VMoMn2Co12 (Imm2) by DFT-PBEsol (remark: doubtful: two programs disagree under PBEsol) → DOS near EF (about ±0.4 eV) 1.169 states/eV per atom, spin polarization around the Fermi energy -21.79 %, maximum site-projected spin moment 1.888 μ_B
Ba2Pt5Ga4 (Fmmm), V_Pt⁰ (site 1 of 3), periodic cell with 33 atoms by DFT-PBEsol → DOS near EF (about ±0.4 eV) 0.402 states/eV per atom
In3Se2S2 (R3m) by SG4 → DOS near EF (about ±0.4 eV) 0.329 states/eV per atom
Mg2Pt4AlSi3 (P-4m2) by optB86b-vdW → DOS near EF (about ±0.4 eV) 0.405 states/eV per atom
BaCa2LaNi (P4/mmm) by DFT-HSE06 → DOS near EF (about ±0.4 eV) 0.709 states/eV per atom
Y3IrPdAgIn3 (P3), Ir_i⁰, periodic cell with 27 atoms by OFR2 → DOS near EF (about ±0.4 eV) 0.533 states/eV per atom
Ti4N3 (R-3m), S substituting for N (site 2 of 2), 1 in 12 by DFT (LDA) (remark: doubtful: the average over energy may be far from the value at the Fermi level itself, and can even change the other way) → DOS near EF (about ±0.4 eV) 0.498 states/eV per atom
B2 PdAl (Pm-3m), Sn_Pd, x_Sn = 3.12% by OFR2 → DOS near EF (about ±0.4 eV) 0.311 states/eV per atom
PdAl2 (Fm-3m), Ag substituting for Pd, 1 in 8 by DFT-r2SCAN → DOS near EF (about ±0.4 eV) 0.369 states/eV per atom
PtAgCuAl3 (Pmm2), V_Al⁰ (site 1 of 3), periodic cell with 24 atoms by AM05 → DOS near EF (about ±0.4 eV) 0.391 states/eV per atom
Hf2CrIn (P4/mmm) by TASK → DOS near EF (about ±0.4 eV) 0.566 states/eV per atom
ZrNbCN (P3m1), Hf_Zr (site 3 of 3), x_Hf = 8.33% by DFT-PBEsol → DOS near EF (about ±0.4 eV) 0.286 states/eV per atom
RuO2 (P42/mnm), Br_O, on 1 of 16 sublattice sites by optB88-vdW → DOS near EF (about ±0.4 eV) 0.673 states/eV per atom
Mg2HgHf3Ti3Ag3 (Cmm2) by WC → DOS near EF (about ±0.4 eV) 0.663 states/eV per atom
1T-ZrTe2, Pb_Zr, x_Pb = 5.56% by rVV10 → DOS near EF (about ±0.4 eV) 0.347 states/eV per atom
CrPdAs (P-62m), P_As (next to 6 Cr and 3 Pd), x_P = 16.7% by DFT-r2SCAN → DOS near EF (about ±0.4 eV) 0.233 states/eV per atom, spin polarization around the Fermi energy 18.25 %, net spin magnetisation per cell 18.9 μ_B, maximum site-projected spin moment 3.168 μ_B